Computed values

r²SCAN+rVV10 run on pristine NiSi(010) in the Pnma setting with b as the smallest lattice parameter, surface Ni atom (bonded to 4 Si, and to Cl of the adsorbate; 0.2 Å above the adsorbate-free surface's top heavy atom) beside intact adsorbed TiCl4, 0.89 nm⁻² coverage (remark: the thin slab distorts; the surface is metastable, as it has a lower form; may be in another magnetic state; at best metastable, as a reacted form is lower) finished: shortest bond length Ni-Si = 2.25 Å, longest bond length Ni-Si = 2.38 Å, bond length Ni-Cl (to the adsorbate) = 2.28 Å